Crystal & Symmetry & System & Method & Remark & Bulk modulus [GPa] \\
\hline
Cd1 Cl8 Cu4 Hg1 & Amm2 & - & PET-OMat-S (machine-learned potential) & - & 16 \\
O6 Pd2 Ti1 & P$\bar{3}$1m & constrained to the ZrPd$_{2}$O$_{6}$ lattice & DFT-PBEsol & - & 150 \\
Sn3FeNi12 & P4/mmm & - & MACE-MPA-0 (machine-learned potential) & - & 177 \\
ZrMnNi2 & Pmmm & - & SevenNet-l3i5 (machine-learned potential) & not the ground state & 176 \\
CoAl2 & Fm-3m & - & PET-OMat-S (machine-learned potential) & - & 117 \\
Hf2 N2 Se1 & P6$_{3}$/mmc & - & DFT-PBEsol & - & 173 \\
HfNb2CrC4 & C2/m & - & MACE-MPA-0 (machine-learned potential) & - & 268 \\
Ba5 Ga1 & P4/mmm & - & DFT-PBEsol & - & 11 \\